First-principles data

Q: What does HSE06 give for a-Ga$_2$O$_3$ with interstitial F (remark: a learned potential made the glass; not checked against measurements; a lower hop is often missed; one hop doesn't show how mobile it is)?
A: The spread (standard deviation) across sites of the lowest one-hop diffusion barrier of F, charge -1 is 0.46 eV.

Q: What does r2SCAN+rVV10 give for the reaction Ti-O + NH3 → Ti-NH2 + H-O of one molecule with one Ti-O bond in glassy SrTiO$_3$ (at one 1.83 Å bond picked as typical, with the attacked Ti bonded to 5 O, and the leaving O to 2 Ti and 2 Sr at angles of 90°, 94° and 129° to the bond, at the transition state) (remark: a learned potential made the glass; other bonds change too; the attacked bond doesn't fully break)?
A: The imaginary frequency (rest of the glass fixed) is 825 cm⁻¹, the Ti–O distance for the scissile bond (attacked to departing atom) is 2.13 Å, the separation between the Ti under attack and the incoming molecule's N is 2.15 Å, the separation between the incoming molecule's N and the transferred H is 1.28 Å and the interatomic distance between the departing O and the migrating H is 1.20 Å.

Task: estimate the harmonic transition-state theory on r2SCAN+rVV10//rev-vdW-DF2 result for MoO$_2$F$_2$* → MoOF$_2$* + O* on Mo(110) precovered with 14.3 Al/nm² (1.12 nm² of surface per periodic cell) (remark: the same calculation in rev-vdW-DF2 missed its lab check on clean surfaces' barriers; may be too fast, as any rise to the separated fragments isn't counted).
Answer: log10 of the reaction probability per gas-surface collision at 300 °C 0.0

Task: estimate the r2SCAN+rVV10 result for the reaction O-H* + AlMe3 → O-AlMe2* + CH4 (first ligand exchange) on 4H-SiC(0001) with every top-layer Si capped by one OH (calculated in a cell of 0.98 square nanometers) (remark: not checked against measurements; on the hexagonally stacked one of this polytype's two terraces).
Answer: E(pre-reaction complex) − E(surface) − E(gas-phase reactant) -0.84 eV, E(separated products) − E(separated reactants) -2.43 eV, energy of the adsorbed products relative to the separated reactants, prior to desorption -2.61 eV and E$_{des}$ of the gas-phase product 0.18 eV